Computed values

Q: What does LDA+SOC give for Y4Au3Li (space group P4/mmm) (remark: doubtful: it includes the strain energy of another functional's geometry)?
A: The formation energy is -0.66 eV per atom.

Task: estimate the DFT (LDA) result for CsBrF2 (space group P6_3/mmc) (remark: doubtful: it includes the strain energy of another functional's geometry).
Answer: formation energy -2.03 eV per atom

Q: What does DFT-PBEsol give for In3BiTe4 (space group I4/mmm)?
A: The formation energy is -0.24 eV per atom.

Q: What does DFT-PBEsol give for MgAuF4 (space group P2_1/c)?
A: The formation energy is -2.07 eV per atom.